Crystal  Space group  System  Theory  Cell volume per atom [Å³/atom]
gamma-Nb₄N₃  I4/mmm  +1.5% (110) biaxial strain  SCAN  12.0